{"formula": "clean W(110) compared with amorphous Ta2O5 with an OH density of 4.7 nm⁻²", "case": "initial uptake of tetrakis(dimethylamido)hafnium after the inhibitor trimethoxy(propyl)silane (100 Pa; a full layer wherever it stays), P_prec = 10 Pa", "xc": "transition-state theory on optB88-vdW//r²SCAN+rVV10 (no better than guessing on published processes)", "remark": "r2SCAN+rVV10 missed its lab check on sticking probabilities; first steps on ideal surfaces, not a film's selectivity; one patch of a glass that a learned potential made; the slab has a lower form; this approach missed its lab check on selectivity; uptake on Ta2O5 may be too high", "log10(R_W(110)/R_Ta2O5) for uptake at 150 °C": -14.8}